First-principles data

Within DFT (PBEsol), B19 CdAu (space group No. 51) (r2SCAN-optimized geometry with lattice parameters b < a < c) is found to have a ballistic conductance per unit area across the (001) plane of 0.773 ×10¹⁵ S/m², a ballistic conductance per unit area across the (100) plane of 0.812 ×10¹⁵ S/m², a ballistic conductance per unit area across the (010) plane of 0.815 ×10¹⁵ S/m², a ballistic conductance per unit area across the (110) plane of 0.811 ×10¹⁵ S/m², a ballistic conductance per unit area across the (101) plane of 0.811 ×10¹⁵ S/m² and a ballistic conductance per unit area across the (011) plane of 0.789 ×10¹⁵ S/m².
Within DFT (PBEsol), antiperovskite InTi₃C (r²SCAN geometry) is found to have a ballistic conductance per unit area across the (001) plane of 0.470 ×10¹⁵ S/m², a ballistic conductance per unit area across the (110) plane of 0.446 ×10¹⁵ S/m² and a ballistic conductance per unit area across the (111) plane of 0.442 ×10¹⁵ S/m².
vasilite (Pd₁₆S₇) (r²SCAN geometry) was studied in LAK, where its ballistic conductance per unit area across the (001) plane equals 0.266 ×10¹⁵ S/m², its ballistic conductance per unit area across the (110) plane equals 0.272 ×10¹⁵ S/m² and its ballistic conductance per unit area across the (111) plane equals 0.269 ×10¹⁵ S/m².
Within r2SCAN meta-GGA, α-Be₁₇Ti₂ (r²SCAN geometry) is found to have a ballistic conductance per unit area across the (0001) plane of 0.410 ×10¹⁵ S/m², a ballistic conductance per unit area across the (101̄0) plane of 0.436 ×10¹⁵ S/m², a ballistic conductance per unit area across the (112̄0) plane of 0.428 ×10¹⁵ S/m² and a ballistic conductance per unit area across the (101̄1) plane of 0.426 ×10¹⁵ S/m².
Within LAK, Ir₃Hf₅ (space group No. 193) (r²SCAN geometry) is found to have a ballistic conductance per unit area across the (0001) plane of 0.458 ×10¹⁵ S/m², a ballistic conductance per unit area across the (101̄0) plane of 0.275 ×10¹⁵ S/m², a ballistic conductance per unit area across the (112̄0) plane of 0.276 ×10¹⁵ S/m² and a ballistic conductance per unit area across the (101̄1) plane of 0.413 ×10¹⁵ S/m².
Within r2SCAN meta-GGA, MnP-type RhSb (r2SCAN-optimized geometry with lattice parameters b < a < c) is found to have a ballistic conductance per unit area across the (111) plane of 0.375 ×10¹⁵ S/m².
Within HSE06 hybrid DFT, LuB₂C₂ (space group No. 127) (r²SCAN geometry) is found to have a ballistic conductance per unit area across the (001) plane of 0.555 ×10¹⁵ S/m², a ballistic conductance per unit area across the (100) plane of 0.490 ×10¹⁵ S/m², a ballistic conductance per unit area across the (110) plane of 0.494 ×10¹⁵ S/m², a ballistic conductance per unit area across the (101) plane of 0.511 ×10¹⁵ S/m² and a ballistic conductance per unit area across the (111) plane of 0.507 ×10¹⁵ S/m².
Within r2SCAN meta-GGA, Ga₂RhLi (space group No. 225) (r²SCAN geometry) is found to have a ballistic conductance per unit area across the (001) plane of 0.932 ×10¹⁵ S/m², a ballistic conductance per unit area across the (110) plane of 0.891 ×10¹⁵ S/m² and a ballistic conductance per unit area across the (111) plane of 0.925 ×10¹⁵ S/m².
Within r2SCAN meta-GGA, filled β-Mn-type Ni₂Mo₃N (r²SCAN geometry) is found to have a ballistic conductance per unit area across the (001) plane of 0.192 ×10¹⁵ S/m², a ballistic conductance per unit area across the (110) plane of 0.177 ×10¹⁵ S/m² and a ballistic conductance per unit area across the (111) plane of 0.185 ×10¹⁵ S/m².
LiPt2 (space group Fd-3m) (r2SCAN structure) was studied in r2SCAN + SOC, where its ballistic conductance per unit area across the (001) plane equals 0.564 ×10¹⁵ S/m², its ballistic conductance per unit area across the (110) plane equals 0.566 ×10¹⁵ S/m² and its ballistic conductance per unit area across the (111) plane equals 0.542 ×10¹⁵ S/m².
L12 GaPt₃ (r²SCAN geometry) was studied in HSE06 hybrid DFT (remark: the lattice has imaginary phonons at 295 K in one or more functionals), where its ballistic conductance per unit area across the (001) plane equals 0.656 ×10¹⁵ S/m², its ballistic conductance per unit area across the (110) plane equals 0.638 ×10¹⁵ S/m² and its ballistic conductance per unit area across the (111) plane equals 0.657 ×10¹⁵ S/m².
Pb₃La₅As (space group No. 193) (r²SCAN geometry) was studied in r2SCAN meta-GGA (remark: its Fermi surface is small, so slight doping could change this greatly), where its ballistic conductance per unit area across the (0001) plane equals 0.0266 ×10¹⁵ S/m², its ballistic conductance per unit area across the (101̄0) plane equals 0.0199 ×10¹⁵ S/m², its ballistic conductance per unit area across the (112̄0) plane equals 0.0201 ×10¹⁵ S/m² and its ballistic conductance per unit area across the (101̄1) plane equals 0.0241 ×10¹⁵ S/m².
Ba2Mg17 (space group R-3m) (r2SCAN structure) was studied in HSE06 hybrid DFT, where its ballistic conductance per unit area across the (0001) plane equals 0.376 ×10¹⁵ S/m², its ballistic conductance per unit area across the (101̄0) plane equals 0.332 ×10¹⁵ S/m², its ballistic conductance per unit area across the (112̄0) plane equals 0.329 ×10¹⁵ S/m² and its ballistic conductance per unit area across the (101̄1) plane equals 0.342 ×10¹⁵ S/m².
Within LAK, Bi2Te3-type In₂Te₃ (r²SCAN geometry) (remark: without dispersion, so weakly bound layers or chains may lie too far apart) is found to have a ballistic conductance per unit area across the (0001) plane of 0.133 ×10¹⁵ S/m², a ballistic conductance per unit area across the (101̄0) plane of 0.0765 ×10¹⁵ S/m², a ballistic conductance per unit area across the (112̄0) plane of 0.0759 ×10¹⁵ S/m² and a ballistic conductance per unit area across the (101̄1) plane of 0.0779 ×10¹⁵ S/m².
Al₂Pt₃Sr (space group No. 191) (r²SCAN geometry) was studied in r2SCAN meta-GGA, where its ballistic conductance per unit area across the (0001) plane equals 0.756 ×10¹⁵ S/m², its ballistic conductance per unit area across the (101̄0) plane equals 0.266 ×10¹⁵ S/m², its ballistic conductance per unit area across the (112̄0) plane equals 0.281 ×10¹⁵ S/m² and its ballistic conductance per unit area across the (101̄1) plane equals 0.642 ×10¹⁵ S/m².
Al6Re (space group Cmcm) was studied in HSE06 hybrid DFT (remark: not checked against measurements), where its ballistic conductance per unit area across the (111) plane equals 0.246 ×10¹⁵ S/m² and its ⟨G/A⟩ in the ballistic limit, averaged over all plane normals equals 0.251 ×10¹⁵ S/m².
Cu₂LiGe (space group No. 225) was studied in r2SCAN meta-GGA (remark: not checked against measurements), where its ballistic conductance per unit area across the (001) plane equals 0.812 ×10¹⁵ S/m², its ballistic conductance per unit area across the (110) plane equals 0.792 ×10¹⁵ S/m², its ballistic conductance per unit area across the (111) plane equals 0.808 ×10¹⁵ S/m² and its ⟨G/A⟩ in the ballistic limit, averaged over all plane normals equals 0.803 ×10¹⁵ S/m².
Within r2SCAN meta-GGA, RuLuB₄ (space group No. 55) (at the r2SCAN equilibrium geometry, lattice constants ordered c < a < b) is found to have a ballistic conductance per unit area across the (111) plane of 0.247 ×10¹⁵ S/m².
Within LAK, AuYSi (space group No. 194) (r²SCAN geometry) is found to have a ballistic conductance per unit area across the (0001) plane of 0.327 ×10¹⁵ S/m², a ballistic conductance per unit area across the (101̄0) plane of 0.332 ×10¹⁵ S/m², a ballistic conductance per unit area across the (112̄0) plane of 0.328 ×10¹⁵ S/m² and a ballistic conductance per unit area across the (101̄1) plane of 0.334 ×10¹⁵ S/m².
Within LAK, Sc2Ir (space group Fd-3m) (r2SCAN structure) is found to have a ballistic conductance per unit area across the (001) plane of 0.248 ×10¹⁵ S/m², a ballistic conductance per unit area across the (110) plane of 0.256 ×10¹⁵ S/m² and a ballistic conductance per unit area across the (111) plane of 0.260 ×10¹⁵ S/m².
GaTi₂C MAX phase (r²SCAN geometry) was studied in LAK, where its ballistic conductance per unit area across the (0001) plane equals 0.190 ×10¹⁵ S/m², its ballistic conductance per unit area across the (101̄0) plane equals 0.542 ×10¹⁵ S/m², its ballistic conductance per unit area across the (112̄0) plane equals 0.519 ×10¹⁵ S/m² and its ballistic conductance per unit area across the (101̄1) plane equals 0.536 ×10¹⁵ S/m².
Within r2SCAN meta-GGA, In₆Au₄K (space group No. 187) (r²SCAN geometry) is found to have a ballistic conductance per unit area across the (0001) plane of 0.493 ×10¹⁵ S/m², a ballistic conductance per unit area across the (101̄0) plane of 0.365 ×10¹⁵ S/m², a ballistic conductance per unit area across the (112̄0) plane of 0.369 ×10¹⁵ S/m² and a ballistic conductance per unit area across the (101̄1) plane of 0.473 ×10¹⁵ S/m².
Within r2SCAN + SOC, SnPt₂Y (space group No. 194) (r²SCAN geometry) is found to have a ballistic conductance per unit area across the (0001) plane of 0.301 ×10¹⁵ S/m², a ballistic conductance per unit area across the (101̄0) plane of 0.539 ×10¹⁵ S/m², a ballistic conductance per unit area across the (112̄0) plane of 0.538 ×10¹⁵ S/m² and a ballistic conductance per unit area across the (101̄1) plane of 0.513 ×10¹⁵ S/m².
Within LAK, GaCaN (space group No. 129) (r²SCAN geometry) is found to have a ballistic conductance per unit area across the (001) plane of 0.121 ×10¹⁵ S/m², a ballistic conductance per unit area across the (100) plane of 0.362 ×10¹⁵ S/m², a ballistic conductance per unit area across the (110) plane of 0.373 ×10¹⁵ S/m², a ballistic conductance per unit area across the (101) plane of 0.329 ×10¹⁵ S/m² and a ballistic conductance per unit area across the (111) plane of 0.356 ×10¹⁵ S/m².
HfGe2 (space group Cmcm) (r2SCAN structure, axes c < a < b) was studied in HSE06 hybrid DFT, where its ballistic conductance per unit area across the (001) plane equals 0.410 ×10¹⁵ S/m², its ballistic conductance per unit area across the (100) plane equals 0.375 ×10¹⁵ S/m², its ballistic conductance per unit area across the (010) plane equals 0.199 ×10¹⁵ S/m², its ballistic conductance per unit area across the (110) plane equals 0.369 ×10¹⁵ S/m², its ballistic conductance per unit area across the (101) plane equals 0.378 ×10¹⁵ S/m² and its ballistic conductance per unit area across the (011) plane equals 0.402 ×10¹⁵ S/m².
CsCl-type HgLi (space group No. 221) (r²SCAN geometry) was studied in r2SCAN meta-GGA, where its ballistic conductance per unit area across the (001) plane equals 0.771 ×10¹⁵ S/m², its ballistic conductance per unit area across the (110) plane equals 0.820 ×10¹⁵ S/m² and its ballistic conductance per unit area across the (111) plane equals 0.868 ×10¹⁵ S/m².
famatinite (Cu₃SbS₄) (r²SCAN geometry) was studied in r2SCAN meta-GGA (remark: it has a gap, or nearly one, in some functional, so may be no metal), where its ballistic conductance per unit area across the (001) plane equals 0.0531 ×10¹⁵ S/m², its ballistic conductance per unit area across the (100) plane equals 0.0608 ×10¹⁵ S/m², its ballistic conductance per unit area across the (110) plane equals 0.0618 ×10¹⁵ S/m², its ballistic conductance per unit area across the (101) plane equals 0.0597 ×10¹⁵ S/m² and its ballistic conductance per unit area across the (111) plane equals 0.0605 ×10¹⁵ S/m².
KGa (space group Pnma) (r2SCAN structure, axes b < c < a) was studied in r2SCAN + SOC, where its ballistic conductance per unit area across the (111) plane equals 0.205 ×10¹⁵ S/m².
6R-CaSi₂ (r²SCAN geometry) was studied in r2SCAN meta-GGA, where its ballistic conductance per unit area across the (0001) plane equals 0.100 ×10¹⁵ S/m², its ballistic conductance per unit area across the (101̄0) plane equals 0.180 ×10¹⁵ S/m², its ballistic conductance per unit area across the (112̄0) plane equals 0.179 ×10¹⁵ S/m² and its ballistic conductance per unit area across the (101̄1) plane equals 0.181 ×10¹⁵ S/m².
A15 PtNb₃ (r²SCAN geometry) was studied in DFT (PBEsol) (remark: the lattice has imaginary phonons at 295 K in one or more functionals), where its ballistic conductance per unit area across the (001) plane equals 0.518 ×10¹⁵ S/m², its ballistic conductance per unit area across the (110) plane equals 0.550 ×10¹⁵ S/m² and its ballistic conductance per unit area across the (111) plane equals 0.561 ×10¹⁵ S/m².
Pd5ZnSe (space group P4/mmm) (r2SCAN structure) was studied in r2SCAN + SOC, where its ballistic conductance per unit area across the (001) plane equals 0.307 ×10¹⁵ S/m², its ballistic conductance per unit area across the (100) plane equals 0.224 ×10¹⁵ S/m², its ballistic conductance per unit area across the (110) plane equals 0.226 ×10¹⁵ S/m², its ballistic conductance per unit area across the (101) plane equals 0.252 ×10¹⁵ S/m² and its ballistic conductance per unit area across the (111) plane equals 0.238 ×10¹⁵ S/m².
Within r2SCAN + SOC, Ni₂HfSi₂ (space group No. 139) (remark: not checked against measurements) is found to have a ballistic conductance per unit area across the (001) plane of 0.902 ×10¹⁵ S/m², a ballistic conductance per unit area across the (100) plane of 0.690 ×10¹⁵ S/m², a ballistic conductance per unit area across the (110) plane of 0.660 ×10¹⁵ S/m², a ballistic conductance per unit area across the (101) plane of 0.736 ×10¹⁵ S/m², a ballistic conductance per unit area across the (111) plane of 0.671 ×10¹⁵ S/m² and a ⟨G/A⟩ in the ballistic limit, averaged over all plane normals of 0.765 ×10¹⁵ S/m².